DFT results

Compound & Space group & Theory & Result & expt. \\
\hline
orthorhombic Ca2TiF6 & No. 71 & r²SCAN & magnetic moment 0.2 μ_B/atom & - \\
ThTiSiO6 & Cm & HSE & computed E_gap 4.8 eV & - \\
hexagonal NaVN2 & No. 194 & a learned potential, on a structure that the potential relaxed and DFT didn't & volume after relaxation with a machine-learning interatomic potential instead of DFT 10.17 Å³ per atom; E_f (MLIP energy and geometry, not DFT-relaxed) -0.507 eV/atom; energy relative to competing phases from a machine-learning potential, on a geometry optimized with the potential but not with DFT 157 meV/atom & - \\
monoclinic CuNiO2 & No. 15 & r²SCAN & density ρ 6.80 g cm⁻³; energy above the convex hull of competing phases 37 meV/atom; E_coh per atom 4.48 eV/atom & - \\
BiIrSe2S & Pnma & r2SCAN+rVV10 & density ρ 8.78 g cm⁻³; energy above the convex hull of competing phases 37 meV/atom; E_coh per atom 4.15 eV/atom & - \\
rhombohedral Rb2Pb2O3 & No. 166 & DD-r2SCANH with spin-orbit coupling & computed E_gap 2.4 eV & - \\
tetragonal InSe & No. 122 & vdW-DF3-opt2 & density ρ 5.40 g cm⁻³; energy above the convex hull of competing phases 104 meV/atom & InSe (phase not stated): density = 5.55 g/cm³ \\
monoclinic HfMoSb4 & No. 8 & GGA-PBE & computed E_gap 0.0 eV & - \\
orthorhombic K2MnS2 & No. 72 & HSE & computed E_gap 3.5 eV & - \\
monoclinic NiCo2Mn3O8 & No. 12 & r²SCAN & density ρ 5.44 g cm⁻³; energy above the convex hull of competing phases -4 meV/atom; E_coh per atom 5.05 eV/atom; total density of states (TDOS) at E_F 0.11 per eV per atom & - \\
cubic Ca3TlN & No. 221 & r²SCAN & magnetic moment 0.0 μ_B/atom & - \\
K3CoO4 & I-42m & r²SCAN & density ρ 2.77 g cm⁻³; energy above the convex hull of competing phases 69 meV/atom; E_coh per atom 3.68 eV/atom & - \\
triclinic KBaPtF7 & No. 1 & r²SCAN & density ρ 5.00 g cm⁻³; energy above the convex hull of competing phases 81 meV/atom; E_coh per atom 4.16 eV/atom & - \\
tetragonal MnFeSe2 & No. 115 & r²SCAN & cell volume per atom 24 Å³ per atom & - \\
AlCrSbO6 & P-31c & GGA-PBE & magnetic moment 0.2 μ_B/atom & - \\
orthorhombic CsCrI3 & No. 58 & r2SCAN+rVV10 & density ρ 4.86 g cm⁻³; energy above the convex hull of competing phases -3 meV/atom; E_coh per atom 2.87 eV/atom & - \\